orthorhombic AlGa$_{2}$InSb$_{4}$ (Pmm2), under biaxial strain of -0.8% in the (001) plane | PBEsol | volume per atom: 29.9 Å^3/atom
orthorhombic MgPbSSe (Pmm2) | WC | volume per atom: 25.3 Å^3/atom
trigonal Sn$_{2}$Si$_{5}$Ge (P3m1), -0.5% [11$\bar{2}$0] uniaxial strain | PBE | volume per atom: 24.4 Å^3/atom
CdHgTe2 (P3m1) | Stillinger-Weber (force field) | frequency of the lowest Γ-point optical mode (negative values denote imaginary frequencies): 45.40 1/cm